DFT results

formula  symmetry  case  theory  remark  result
gas-phase EI fragmentation pathway SnCl$_4$(OH$_2$) + e⁻ → [SnCl$_4$]⁺ + H$_2$O + 2e⁻  -  -  ωB97M-V//ωB97X-D3(BJ)  not checked against measurements  thermodynamic energy threshold E$_{thr}$ at 0 K 11.55 eV
Ni2Si  Pnma  Pt on Si's site  r2SCAN meta-GGA  -  relaxation volume V$_{rel}$ calculated with a supercell of 192 lattice sites 6.8 Å³; minimum interatomic distance between the defect atom and Ni 2.44 Å; off-centre displacement of the Pt defect atom from its site 0.13 Å; Bader charge of the Pt defect atom -0.69 e
amorphous GaZnO_x (Ga/Zn = 1/2)  -  Zn atom (bonded to 4 O; 3.27 Å from the defect) at an O vacancy holding one H (charge +1; as H on metal; the missing O was bonded to 4 Zn; nearest metals Zn at 1.8 Å, Zn at 2.0 Å, Zn at 2.5 Å, Zn at 3.0 Å and Ga at 3.0 Å)  HSE06 on r2SCAN geometries  such values missed their lab check; a learned potential made the glass  QCC C_Q for Zn-67 28.5 MHz
a C dangling bond (backed by three Si) near the interface of Al2O3 on 4H-SiC(0001)  -  1.1 Å into the 4H-SiC from interface 2, the C face, (000-1), of 4H-SiC against Al2O3  r2SCAN meta-GGA  one site in one model; shallow levels aren't counted  stable charge state q at E$_F$ = E$_V$ (4H-SiC) 0.00 e; stable charge state at the CBM of 4H-SiC -1 e